DFT results

tetragonal In3Ag [I4/mmm] by optB88-vdW (remark: doubtful: it includes the strain energy of another functional's geometry) -> E_f 0.09 eV atom⁻¹
cubic CrS2 [Fd-3m], started as Fd-3m by DFT-LDA -> E_f -0.73 eV atom⁻¹
B2 PdMn [Pm-3m] by MACE-MPA-0 (machine-learned potential) -> E_f -0.24 eV atom⁻¹
monoclinic SnHgZn2 [Cm] by GGA-PBEsol -> E_f 0.10 eV atom⁻¹
MoCo2Al [Fm-3m] by DFT-LDA -> E_f -0.21 eV atom⁻¹
cubic GeHf5N8 [F-43m] by GGA-PBE (remark: doubtful: it includes the strain energy of another functional's geometry) -> E_f -1.45 eV atom⁻¹
monoclinic V8LiNa3O16 [Pm] by PBE+U -> E_f -2.46 eV atom⁻¹
CdZn4Te5 [R3m] by GGA-PBEsol -> E_f -0.38 eV atom⁻¹
orthorhombic Ta2O5 [Pmm2] by GGA-PBE -> E_f -2.81 eV atom⁻¹ [expt.: Ta2O5 (phase not stated): formation enthalpy = -2100 kJ/mol (298 K)]
rhombohedral Al2YLuO6 [R32] by SevenNet-l3i5 (machine-learned potential) -> E_f -3.30 eV atom⁻¹
hexagonal SnTaS2Te2 [P-6m2] by PBE+D3(BJ) -> E_f -0.56 eV atom⁻¹
trigonal AlScYN3 [P3m1] by GGA-PBE -> E_f -1.47 eV atom⁻¹